Computed values

| Formula | Method | Result |
|---|---|---|
| hole in MgO under strains of +2% and −1% | Our DFT code (PBEsol+U) | polaron stabilisation energy 0.362 eV; barrier for a single hop 0.417 eV; optical trap depth E_opt 1.98 eV |
| hole in zircon HfSiO4 | VASP (tuned hybrid, single points) | polaron stabilisation energy 0.451 eV; barrier for a single hop 0.295 eV |